First-principles data

Crystal  Space group  Theory  Calculated electronic band gap [eV]
ordered Si0.5Sn0.5  P-6m2  HSEsol  0.5
In2CS  P3m1  PBE0  1.1